First-principles data

Compound, Case, Method, Remark, ⁷¹Ga quadrupolar coupling constant C_Q [MHz]
amorphous InGaZnO4, "Ga atom (bonded to 4 O; 3.46 Å from the defect) at interstitial H (charge -1; as H on metal; nearest metals Zn at 1.7 Å, Zn at 1.7 Å, Ga at 2.8 Å, Zn at 3.4 Å and Ga at 3.5 Å)", HSE06 on r2SCAN geometries, such values missed their lab check; a learned potential made the glass; usually not the lowest form at this charge; includes a lasting rearrangement of the glass, -18.1